First-principles data

bare Ru(0001), tricarbonyl(trimethylenemethane)ruthenium adsorbed on a full inhibitor layer of iodoethane (bound by EtI → C2H4* + I* + ½ H2; 2.5 per nm²), 1.57 nm² cell by rev-vdW-DF2//r2SCAN+rVV10 (remark: not checked against measurements) -> molecular E_ads, negative for exothermic adsorption -0.54 eV
monoclinic hafnium oxide, F substituting for O neighboring F in an interstitial position, charge 0, on the O site with 3 Hf at 2.04 to 2.14 Å, atom: F with 1 F at 2.21 Å, 3 Hf at 2.24 to 2.47 Å and 7 O at 2.36 to 2.85 Å, part of the defect by HSE06 ΔSCF on r2SCAN geometries (remark: such values missed their lab check, which had only other elements) -> F 1s core-level binding energy shift relative to substitutional F on the O site in charge state +1 -1.85 eV
interstitial B at the Σ7 (321)[-111] symmetric tilt grain boundary in CsCl-type NiAl, solute coverage of 1.09 nm⁻² by LAK + Landauer transport (remark: the same calculation in r2SCAN missed its lab check on pure metals' clean boundaries; may not be converged) -> excess specific resistance relative to the clean boundary 0.053 fΩ m², AR 0.844 fΩ m², average probability of electron reflection 46.8 %, areal Landauer conductance 0.5548 ×10¹⁵ S/m²
Cl substituting for Co at the coincidence interface of Si-terminated CoSi2(111) with Ta-terminated WC-type TaN(0001), interfacial solute density of one atom per 0.86 nm², 7:12 surface cells in coincidence at 10.9°, TaN side strained by -2.2% and -2.2% by DFT (PBEsol) (remark: the same calculation in r2SCAN missed its lab check; an idealized interface, with no sites tried inside the TaN; the conductor would break within itself first) -> ΔW_sep per solute atom (Rice-Wang), solute on the TaN fracture surface, negative for embrittlement -4.21 eV
free-standing (100) film of 5 cation layers cut from body-centred tetragonal (P42/mnm) ZnO, Miller indices referred to a 5.5 × 5.5 × 3.3 Å cell, clean surface by r2SCAN+rVV10 (remark: not checked against measurements) -> eff. coordination no., cation layer 1 from the surface, avg. of both faces 3.4, eff. coordination no., cation layer 2 from the surface, avg. of both faces 3.9, eff. coordination no., cation layer 3 from the surface, avg. of both faces 3.9
amorphous SiO2 with 4.1 OH per nm², reaction O-H* + Ti(NMe2)4 → O-Ti(NMe2)3* + HNMe2 (Ti(NMe2)4 = tetrakis(dimethylamido)titanium), 1.45 nm² cell by r2SCAN+rVV10 (remark: an unconfirmed saddle; one patch of a glass that a learned potential made; the saddle may be that of another motion; the slab has a lower form) -> Bader atomic charge of the Ti atom taking part in the reaction, at the transition state 2.07 e, Bader atomic charge of the N atom taking part in the reaction, at the transition state -1.18 e
diamond cubic Si (space group Fd-3m), Au on Si's site next to C on Si's site, net spin 0 μB at charge +1 and 1 μB at charge 0 by HSE06 hybrid DFT -> ΔQ (+1/0) 1.46 amu^½ Å, max. atomic displacement, +1/0 0.09 Å
rutile germanium dioxide (space group P42/mnm, no. 136), W in an interstitial position by r2SCAN meta-GGA (remark: the guest may have taken a host atom's site; this charge state isn't settled) -> Bader charge of the W atom in charge state +6 3.16 e, Bader charge of the W atom in charge state +5 2.80 e